Relaxed structures from a DFT study of In on Si's site at the Si core of the Frank partial of vacancy type in SiC (P63mc)

They can include metastable forms and reference structures, such as a clean host or a free molecule. Learned potentials proposed many of the starting structures, and made any amorphous part.

The defect in the dipole's cell (C360InSi359, charge -1), relaxed in r2SCAN:
720
Lattice="15.9459 -19.0004 0.0069 16.0182 19.0004 0.1043 0 0 12.3107" pbc="T T T"
C 14.195 -6.485 0.044
C 19.478 -6.553 0.06
Si 15.981 -5.93 0.057
Si 21.233 -5.873 0.066
C 16.026 -4.06 0.084
C 21.24 -4.015 0.079
C 10.709 -3.705 0.059
Si 17.79 -3.44 0.085
Si 12.548 -3.334 0.088
Si 22.975 -3.339 0.094
Si 28.193 -2.35 0.098
C 17.861 -1.568 0.107
C 23.075 -1.484 0.131
Si 16.125 -0.935 0.124
Si 21.307 -0.932 0.113
C 16.114 0.93 0.143
C 21.239 0.903 0.105
Si 19.517 1.545 0.113
C 8.989 2.865 0.114
C 24.693 3.14 0.116
C 14.292 3.41 0.139
C 19.493 3.418 0.105
Si 26.527 3.375 0.101
Si 10.734 3.747 0.142
Si 21.259 3.973 0.099
Si 16.033 4.055 0.122
C 10.69 5.605 0.107
Si 7.119 5.747 0.063
C 16.012 5.929 0.103
Si 12.459 6.376 0.106
Si 17.775 6.566 0.095
C 7.129 7.654 0.063
C 12.469 8.254 0.09
C 17.771 8.459 0.082
Si 10.662 8.685 0.084
Si 15.995 9.074 0.084
C 10.665 10.567 0.069
C 12.689 -1.509 0.162
Si 10.979 -0.868 0.218
C 28.165 -0.397 0.234
Si 14.384 1.55 0.175
C 11.041 0.92 0.275
Si 24.323 1.358 0.328
Si 9.222 1.025 0.388
Si 6.357 0.23 1.224
C 8 -3.317 1.407
Si 4.461 -2.307 1.427
C 4.497 -0.358 1.355
C 16.787 -16.756 1.487
C 18.621 -14.202 1.526
C 13.237 -14.034 1.519
Si 15.033 -13.489 1.525
Si 20.408 -13.519 1.549
C 15.045 -11.568 1.547
C 9.732 -11.079 1.533
Si 13.29 -10.817 1.543
C 7.947 -8.382 1.507
Si 11.516 -8.142 1.542
C 6.168 -5.674 1.481
Si 7.972 -5.223 1.465
C 2.635 -2.906 1.459
Si 0.805 0.317 1.457
C 6.351 2.285 1.48
Si 2.665 2.876 1.479
C 20.404 -11.589 1.573
Si 18.609 -10.998 1.562
C 18.599 -9.099 1.578
C 13.268 -8.924 1.556
C 23.928 -8.746 1.602
Si 16.83 -8.457 1.574
Si 22.12 -8.308 1.594
C 16.842 -6.569 1.594
C 22.119 -6.443 1.604
C 11.52 -6.26 1.555
Si 18.608 -5.94 1.601
Si 13.34 -5.829 1.585
Si 23.87 -5.718 1.611
C 18.639 -4.069 1.62
C 13.396 -3.98 1.623
C 23.846 -3.908 1.618
Si 15.18 -3.417 1.628
Si 20.388 -3.411 1.623
Si 9.818 -3.009 1.601
Si 25.488 -2.968 1.611
C 29.135 -2.973 1.619
C 20.461 -1.555 1.647
Si 24.207 -1.102 1.62
C 30.932 -0.317 1.598
C 25.309 0.431 1.614
Si 27.224 0.496 1.639
Si 22.193 1.509 1.619
C 27.375 2.519 1.608
Si 29.188 3.022 1.609
Si 8.038 3.308 1.627
C 22.095 3.368 1.642
Si 18.647 4.049 1.648
C 8.031 5.219 1.614
C 23.933 5.671 1.635
C 13.373 5.841 1.648
C 18.644 5.927 1.634
Si 25.756 6.026 1.636
Si 9.779 6.098 1.639
Si 15.128 6.534 1.64
Si 20.422 6.497 1.628
C 9.8 7.982 1.624
Si 7.985 8.376 1.604
C 15.125 8.421 1.626
C 20.422 8.385 1.618
Si 23.995 8.727 1.622
Si 13.331 8.941 1.626
Si 18.66 9.071 1.619
C 13.321 10.841 1.612
C 18.646 10.971 1.607
Si 11.512 11.305 1.605
Si 22.205 11.415 1.605
Si 16.863 11.627 1.608
C 11.497 13.224 1.597
C 16.848 13.548 1.596
Si 13.231 14.076 1.608
Si 18.644 14.169 1.586
Si 14.988 16.74 1.591
C 15.272 -1.553 1.665
Si 13.547 -0.914 1.698
Si 18.715 -0.938 1.65
C 13.564 0.927 1.727
C 18.684 0.926 1.656
Si 16.954 1.561 1.675
C 11.678 3.322 1.691
C 16.896 3.438 1.66
Si 23.88 3.828 1.652
Si 13.41 3.99 1.676
C 9.949 -1.177 1.787
Si 11.826 1.508 1.788
C 8.764 -0.069 2.037
C 7.285 -0.561 2.608
Si 7.183 -2.51 2.901
Si 3.573 0.303 2.931
C 14.053 -16.694 3.038
Si 15.878 -16.101 3.034
Si 8.85 -7.845 3.046
C 8.835 -5.946 3.022
Si 5.316 -4.949 3.013
C 5.35 -3.004 2.974
C 1.736 -0.329 2.98
C 3.59 2.236 3.008
Si 5.406 2.908 3.029
C 15.919 -14.173 3.059
Si 17.715 -13.557 3.069
Si 12.388 -13.291 3.063
C 17.72 -11.638 3.095
C 12.39 -11.375 3.079
Si 15.945 -10.969 3.09
Si 21.267 -10.886 3.121
Si 10.641 -10.56 3.072
C 15.937 -9.073 3.107
C 21.254 -9 3.127
C 10.604 -8.668 3.076
Si 14.18 -8.363 3.101
Si 19.474 -8.437 3.122
Si 24.803 -8.042 3.146
C 19.481 -6.55 3.138
C 14.196 -6.485 3.122
C 24.806 -6.176 3.148
Si 15.982 -5.929 3.135
Si 21.237 -5.868 3.143
Si 10.662 -5.568 3.093
Si 26.525 -5.259 3.147
C 10.709 -3.705 3.137
C 26.496 -3.33 3.147
Si 28.177 -2.339 3.146
Si 29.982 0.347 3.134
C 5.386 4.871 3.08
Si 7.119 5.747 3.141
C 7.13 7.654 3.14
C 10.668 10.563 3.146
C 21.306 10.846 3.145
C 15.98 10.974 3.149
Si 19.542 11.583 3.143
C 14.158 13.478 3.144
C 19.534 13.504 3.127
Si 15.937 14.178 3.135
C 15.919 16.106 3.125
Si 17.738 16.746 3.104
C 16.027 -4.06 3.162
C 21.25 -4.006 3.156
Si 17.791 -3.438 3.163
Si 12.548 -3.334 3.166
Si 22.991 -3.32 3.153
C 17.861 -1.567 3.187
C 12.687 -1.509 3.24
C 23.151 -1.431 3.159
Si 16.127 -0.935 3.203
Si 21.353 -0.908 3.169
C 28.105 -0.275 3.165
C 16.122 0.93 3.22
C 21.281 0.913 3.177
Si 24.489 1.255 3.208
Si 19.55 1.541 3.19
C 8.988 2.865 3.191
C 24.728 3.105 3.158
Si 26.556 3.328 3.154
C 14.293 3.41 3.216
C 19.494 3.416 3.186
Si 10.734 3.747 3.219
Si 21.258 3.973 3.183
Si 16.034 4.054 3.199
C 26.613 5.262 3.163
C 10.69 5.605 3.185
C 21.279 5.845 3.171
C 16.012 5.928 3.18
Si 23.075 6.337 3.168
Si 12.46 6.374 3.184
Si 17.775 6.565 3.172
C 23.076 8.213 3.161
C 12.471 8.251 3.168
C 17.772 8.459 3.16
Si 10.664 8.682 3.161
Si 21.323 8.955 3.156
Si 15.996 9.073 3.162
Si 14.181 11.545 3.151
Si 10.978 -0.868 3.295
Si 14.388 1.55 3.253
C 11.041 0.92 3.353
Si 9.222 1.025 3.466
Si 6.358 0.23 4.303
C 4.501 -0.358 4.433
Si 7.972 -5.223 4.543
C 8 -3.317 4.485
C 2.638 -2.906 4.537
Si 4.463 -2.307 4.505
Si 0.802 0.319 4.53
C 16.79 -16.755 4.567
C 18.621 -14.201 4.604
C 13.243 -14.031 4.598
Si 15.037 -13.487 4.603
Si 20.408 -13.519 4.627
C 15.047 -11.567 4.625
C 9.735 -11.089 4.606
Si 18.61 -10.998 4.64
Si 13.29 -10.818 4.621
C 13.269 -8.925 4.634
C 7.949 -8.38 4.585
Si 11.517 -8.14 4.62
C 11.521 -6.259 4.633
C 6.168 -5.674 4.559
C 6.351 2.286 4.558
Si 2.667 2.876 4.558
C 20.404 -11.59 4.651
C 18.599 -9.098 4.655
C 23.927 -8.751 4.681
Si 16.831 -8.457 4.651
Si 22.121 -8.308 4.671
C 16.844 -6.568 4.671
C 22.12 -6.442 4.68
Si 18.61 -5.937 4.678
Si 13.34 -5.829 4.662
Si 23.87 -5.713 4.684
C 18.644 -4.066 4.697
C 13.396 -3.98 4.701
C 23.846 -3.896 4.688
Si 15.179 -3.417 4.705
Si 20.396 -3.403 4.695
Si 9.818 -3.009 4.679
Si 25.493 -2.963 4.687
C 29.125 -2.947 4.679
C 15.269 -1.554 4.74
C 20.488 -1.545 4.709
Si 24.234 -1.076 4.689
Si 18.732 -0.937 4.72
C 30.918 -0.313 4.662
C 25.364 0.441 4.677
Si 27.236 0.523 4.678
C 18.7 0.926 4.734
Si 22.267 1.474 4.724
C 27.387 2.53 4.689
Si 29.198 3.028 4.687
Si 8.038 3.308 4.705
C 22.114 3.343 4.712
C 16.895 3.437 4.737
Si 23.896 3.798 4.696
Si 18.645 4.048 4.723
C 8.031 5.219 4.692
C 23.94 5.654 4.698
C 13.373 5.84 4.726
C 18.642 5.927 4.711
Si 25.762 6.008 4.702
Si 9.779 6.098 4.717
Si 15.128 6.533 4.718
Si 20.417 6.503 4.704
C 9.8 7.981 4.702
Si 7.985 8.373 4.682
C 15.126 8.419 4.703
C 20.419 8.389 4.695
Si 23.997 8.729 4.697
Si 13.332 8.938 4.704
Si 18.659 9.072 4.696
C 13.322 10.835 4.69
C 18.646 10.972 4.685
Si 11.514 11.3 4.685
Si 22.205 11.415 4.683
Si 16.863 11.626 4.685
C 11.501 13.215 4.68
C 16.851 13.547 4.673
Si 13.228 14.08 4.678
Si 18.645 14.169 4.664
Si 14.985 16.747 4.662
Si 13.545 -0.914 4.775
C 13.564 0.927 4.802
Si 16.964 1.56 4.751
C 11.678 3.322 4.769
Si 13.411 3.989 4.753
C 9.949 -1.177 4.865
Si 11.826 1.508 4.865
C 8.764 -0.069 5.115
C 7.285 -0.561 5.686
Si 7.183 -2.51 5.98
Si 3.573 0.303 6.007
C 14.052 -16.694 6.117
Si 15.877 -16.101 6.113
C 15.918 -14.173 6.138
Si 17.715 -13.558 6.147
Si 12.387 -13.292 6.14
Si 10.641 -10.56 6.145
Si 8.85 -7.845 6.124
C 8.835 -5.946 6.1
Si 5.316 -4.949 6.091
C 5.35 -3.004 6.053
C 1.735 -0.329 6.053
Si 24.496 1.255 6.135
C 3.59 2.236 6.087
Si 5.406 2.908 6.107
C 17.72 -11.638 6.173
C 12.389 -11.376 6.156
Si 15.945 -10.969 6.168
Si 21.267 -10.886 6.198
C 15.937 -9.073 6.185
C 21.254 -9 6.205
C 10.604 -8.668 6.152
Si 14.18 -8.363 6.178
Si 19.474 -8.437 6.199
Si 24.803 -8.042 6.221
C 14.196 -6.485 6.199
C 19.481 -6.55 6.215
C 24.806 -6.176 6.221
Si 15.981 -5.929 6.212
Si 21.237 -5.868 6.219
Si 10.662 -5.568 6.171
Si 26.525 -5.26 6.225
C 16.027 -4.06 6.239
C 21.25 -4.006 6.23
C 10.709 -3.705 6.215
Si 17.79 -3.438 6.237
Si 12.548 -3.334 6.243
Si 22.991 -3.32 6.224
C 26.495 -3.331 6.225
Si 28.176 -2.339 6.214
C 23.152 -1.431 6.225
Si 21.354 -0.908 6.247
C 28.101 -0.276 6.189
Si 29.98 0.347 6.203
C 24.722 3.102 6.232
Si 26.555 3.325 6.231
Si 21.256 3.977 6.24
C 5.386 4.871 6.159
C 26.611 5.259 6.238
Si 7.119 5.747 6.219
C 21.278 5.847 6.238
Si 23.075 6.337 6.229
Si 17.775 6.566 6.249
C 7.13 7.654 6.219
C 23.077 8.212 6.232
C 12.471 8.251 6.246
C 17.772 8.459 6.238
Si 10.664 8.682 6.24
Si 21.323 8.955 6.232
Si 15.996 9.073 6.239
C 10.668 10.563 6.226
C 21.306 10.846 6.223
C 15.98 10.974 6.227
Si 14.181 11.545 6.225
Si 19.542 11.583 6.221
C 14.158 13.478 6.213
C 19.534 13.503 6.205
Si 15.937 14.178 6.209
C 15.919 16.106 6.196
Si 17.738 16.746 6.179
C 17.86 -1.567 6.253
C 12.687 -1.509 6.317
Si 16.126 -0.935 6.275
C 16.12 0.93 6.292
C 21.282 0.916 6.273
Si 19.549 1.543 6.272
Si 14.387 1.55 6.327
C 8.988 2.865 6.269
C 14.293 3.41 6.294
C 19.493 3.417 6.26
Si 10.734 3.747 6.297
Si 16.034 4.054 6.276
C 10.69 5.605 6.263
C 16.012 5.928 6.258
Si 12.46 6.374 6.262
Si 10.978 -0.868 6.373
C 11.041 0.92 6.43
Si 9.222 1.025 6.543
Si 6.357 0.23 7.381
C 4.498 -0.358 7.511
C 16.786 -16.757 7.646
C 6.168 -5.674 7.637
Si 7.972 -5.223 7.621
C 8 -3.317 7.563
C 2.635 -2.906 7.615
Si 4.461 -2.307 7.583
Si 0.804 0.317 7.603
C 6.351 2.285 7.636
Si 2.665 2.876 7.636
C 18.621 -14.202 7.682
C 13.236 -14.036 7.677
Si 15.032 -13.49 7.681
Si 20.408 -13.519 7.705
C 15.045 -11.569 7.703
C 20.404 -11.589 7.73
C 9.732 -11.08 7.679
Si 18.609 -10.998 7.718
Si 13.289 -10.817 7.698
C 18.599 -9.099 7.733
C 13.268 -8.925 7.711
Si 16.83 -8.457 7.729
C 7.947 -8.382 7.662
Si 22.12 -8.308 7.748
Si 11.516 -8.142 7.697
C 16.842 -6.569 7.749
C 11.52 -6.26 7.711
Si 13.339 -5.829 7.74
C 29.135 -2.973 7.739
C 30.93 -0.317 7.726
C 25.292 0.434 7.747
Si 27.217 0.496 7.719
Si 23.876 3.826 7.746
Si 13.231 14.076 7.748
Si 18.644 14.169 7.741
Si 14.987 16.74 7.733
C 23.928 -8.746 7.76
C 22.118 -6.443 7.757
Si 18.608 -5.94 7.756
Si 23.87 -5.718 7.757
C 18.639 -4.069 7.773
C 13.396 -3.98 7.778
C 23.845 -3.907 7.758
Si 15.18 -3.417 7.782
Si 20.388 -3.411 7.767
Si 9.818 -3.009 7.757
Si 25.489 -2.97 7.763
C 15.271 -1.553 7.817
C 20.46 -1.555 7.769
Si 24.205 -1.106 7.762
Si 18.714 -0.938 7.789
C 18.681 0.926 7.808
Si 22.162 1.518 7.837
Si 16.951 1.561 7.826
C 27.372 2.516 7.77
Si 29.186 3.021 7.764
Si 8.038 3.308 7.783
C 11.678 3.322 7.846
C 16.895 3.438 7.815
C 22.088 3.374 7.783
Si 13.41 3.99 7.83
Si 18.646 4.05 7.799
C 8.031 5.219 7.77
C 23.932 5.669 7.762
C 13.373 5.841 7.804
C 18.644 5.927 7.789
Si 25.754 6.025 7.769
Si 9.779 6.098 7.795
Si 15.128 6.534 7.796
Si 20.421 6.498 7.78
C 9.8 7.982 7.78
Si 7.985 8.376 7.761
C 15.125 8.421 7.781
C 20.422 8.385 7.773
Si 23.994 8.727 7.773
Si 13.331 8.941 7.782
Si 18.66 9.071 7.774
C 13.321 10.841 7.767
C 18.646 10.971 7.763
Si 11.512 11.305 7.765
Si 22.205 11.415 7.76
Si 16.863 11.627 7.763
C 11.497 13.223 7.762
C 16.848 13.548 7.751
C 9.949 -1.177 7.942
Si 13.547 -0.914 7.852
C 13.564 0.928 7.878
Si 11.826 1.508 7.942
C 8.764 -0.069 8.193
C 7.285 -0.561 8.764
Si 24.309 1.357 9.049
C 5.35 -3.004 9.13
Si 7.183 -2.511 9.057
C 28.159 -0.398 9.118
C 1.728 -0.329 9.133
Si 3.569 0.303 9.086
C 14.03 -16.704 9.198
Si 15.867 -16.106 9.193
C 15.914 -14.176 9.216
Si 17.713 -13.56 9.224
Si 12.38 -13.287 9.215
C 12.387 -11.373 9.234
Si 15.945 -10.969 9.245
Si 10.637 -10.563 9.224
C 10.603 -8.671 9.231
Si 8.849 -7.847 9.201
C 8.834 -5.947 9.178
Si 10.662 -5.569 9.249
Si 5.316 -4.949 9.169
C 3.589 2.235 9.165
Si 5.405 2.907 9.185
C 5.385 4.871 9.236
C 17.719 -11.639 9.25
Si 21.267 -10.884 9.277
C 15.937 -9.073 9.262
C 21.255 -8.995 9.284
Si 14.179 -8.363 9.256
Si 19.473 -8.438 9.277
Si 24.801 -8.034 9.303
C 19.478 -6.553 9.293
C 14.195 -6.485 9.276
C 24.803 -6.162 9.303
Si 15.981 -5.93 9.29
Si 21.233 -5.872 9.296
Si 26.519 -5.244 9.309
C 16.026 -4.06 9.317
C 21.24 -4.015 9.306
C 10.709 -3.705 9.292
Si 17.79 -3.44 9.315
Si 12.548 -3.334 9.321
Si 22.974 -3.338 9.285
C 26.487 -3.303 9.309
Si 28.192 -2.35 9.262
C 17.861 -1.567 9.334
C 23.074 -1.481 9.257
Si 21.304 -0.932 9.303
Si 29.982 0.323 9.259
C 21.227 0.903 9.343
Si 19.509 1.546 9.35
C 8.988 2.865 9.347
C 24.689 3.136 9.275
C 19.491 3.419 9.341
Si 26.524 3.374 9.285
Si 21.256 3.977 9.329
C 26.594 5.286 9.3
C 10.69 5.605 9.34
Si 7.119 5.747 9.297
C 21.279 5.843 9.326
C 16.012 5.929 9.336
Si 23.078 6.327 9.313
Si 12.459 6.376 9.339
Si 17.775 6.566 9.327
C 7.129 7.654 9.297
C 23.079 8.205 9.313
C 12.469 8.254 9.324
C 17.771 8.459 9.315
Si 10.662 8.685 9.317
Si 21.324 8.952 9.311
Si 15.995 9.074 9.317
C 10.665 10.567 9.303
C 21.307 10.845 9.301
C 15.978 10.976 9.305
Si 14.179 11.55 9.305
Si 19.542 11.582 9.299
C 14.154 13.486 9.295
C 19.533 13.503 9.283
Si 15.935 14.181 9.289
C 15.914 16.108 9.276
Si 17.734 16.746 9.258
C 12.689 -1.509 9.395
Si 16.125 -0.935 9.354
C 16.114 0.93 9.371
Si 14.384 1.551 9.405
C 14.292 3.41 9.372
Si 10.734 3.747 9.375
Si 16.033 4.055 9.354
Si 10.979 -0.868 9.451
C 11.041 0.92 9.507
Si 9.222 1.025 9.621
Si 6.356 0.23 10.458
C 8 -3.317 10.64
C 4.497 -0.359 10.588
C 16.783 -16.758 10.722
C 7.947 -8.383 10.74
C 6.168 -5.675 10.714
Si 7.972 -5.223 10.698
C 2.634 -2.906 10.692
Si 4.461 -2.308 10.66
Si 0.792 0.317 10.685
C 6.351 2.285 10.713
Si 2.664 2.874 10.713
C 18.619 -14.203 10.759
C 13.238 -14.019 10.753
Si 15.034 -13.484 10.758
Si 20.407 -13.52 10.782
C 15.047 -11.565 10.78
C 20.403 -11.589 10.807
C 9.729 -11.088 10.761
Si 18.608 -10.999 10.795
Si 13.289 -10.817 10.776
C 18.598 -9.1 10.81
C 13.268 -8.924 10.789
C 23.928 -8.746 10.836
Si 16.83 -8.458 10.807
Si 22.125 -8.298 10.826
Si 11.516 -8.142 10.775
C 16.842 -6.569 10.826
C 22.127 -6.426 10.836
C 11.52 -6.26 10.788
Si 18.607 -5.941 10.834
Si 13.339 -5.829 10.817
Si 23.88 -5.679 10.839
C 23.858 -3.839 10.843
Si 9.818 -3.009 10.835
Si 25.497 -2.856 10.842
C 29.119 -2.942 10.834
Si 23.931 -1.044 10.849
C 30.901 -0.319 10.817
In 27.21 0.524 10.836
C 23.945 0.781 10.847
C 27.314 2.721 10.846
Si 29.173 3.046 10.843
C 8.031 5.219 10.847
Si 7.984 8.376 10.838
C 13.321 10.841 10.845
C 18.646 10.972 10.84
Si 11.512 11.307 10.841
Si 22.205 11.414 10.838
Si 16.862 11.628 10.841
C 11.498 13.224 10.835
C 16.848 13.549 10.829
Si 13.225 14.089 10.833
Si 18.643 14.169 10.819
Si 14.978 16.744 10.817
C 18.638 -4.069 10.852
C 13.396 -3.98 10.856
Si 15.18 -3.417 10.861
Si 20.389 -3.415 10.851
C 15.272 -1.553 10.896
C 20.466 -1.555 10.864
Si 13.547 -0.914 10.93
Si 18.713 -0.94 10.876
C 18.668 0.924 10.89
Si 22.103 1.449 10.874
Si 16.943 1.56 10.907
Si 8.038 3.308 10.861
C 11.678 3.322 10.924
C 22.105 3.311 10.867
C 16.893 3.438 10.893
Si 23.885 3.784 10.854
Si 13.41 3.99 10.908
Si 18.642 4.052 10.88
C 23.93 5.64 10.854
C 13.373 5.841 10.881
C 18.643 5.929 10.867
Si 25.75 6.013 10.858
Si 9.779 6.099 10.872
Si 15.128 6.535 10.873
Si 20.42 6.502 10.861
C 9.799 7.983 10.858
C 15.125 8.421 10.859
C 20.421 8.387 10.851
Si 23.994 8.726 10.853
Si 13.331 8.942 10.859
Si 18.659 9.072 10.852
C 9.949 -1.177 11.02
C 13.563 0.928 10.958
Si 11.826 1.508 11.02
C 8.764 -0.069 11.27
C 7.285 -0.561 11.841
Si 7.183 -2.511 12.134
Si 5.316 -4.949 12.246
C 5.35 -3.004 12.208
C 1.728 -0.329 12.21
Si 3.569 0.303 12.162
C 3.589 2.235 12.241
C 14.031 -16.703 12.268
Si 15.868 -16.106 12.266
C 15.914 -14.176 12.292
Si 17.713 -13.56 12.302
Si 12.381 -13.286 12.299
C 17.719 -11.639 12.328
C 12.388 -11.372 12.312
Si 15.945 -10.969 12.324
Si 10.638 -10.562 12.304
C 15.937 -9.073 12.34
C 10.603 -8.67 12.308
Si 14.179 -8.363 12.334
Si 8.849 -7.847 12.279
C 8.834 -5.947 12.255
Si 10.662 -5.569 12.326
Si 5.405 2.907 12.262
C 5.385 4.871 12.313
Si 17.734 16.746 12.336
Si 21.267 -10.884 12.352
C 21.255 -8.995 12.358
Si 19.473 -8.438 12.354
Si 24.801 -8.034 12.375
C 24.803 -6.161 12.375
Si 26.519 -5.244 12.374
C 26.487 -3.302 12.374
Si 29.983 0.323 12.388
C 26.595 5.287 12.411
C 21.281 5.84 12.396
Si 23.078 6.327 12.396
C 23.079 8.206 12.391
Si 21.324 8.952 12.389
C 21.307 10.845 12.379
C 15.978 10.976 12.382
Si 14.179 11.55 12.381
Si 19.542 11.582 12.377
C 14.155 13.486 12.373
C 19.533 13.503 12.36
Si 15.935 14.181 12.367
C 15.914 16.108 12.355
